Task: estimate the revTPSS result for PbHgTe₂ (lead mercury telluride) (R-3m, No. 166) (at 3 GPa).
Answer: density of states N(E) averaged over approximately EF ± 0.2 eV 0.336 states/eV per atom and mean carrier speed at the Fermi energy 6.874 10⁵ m/s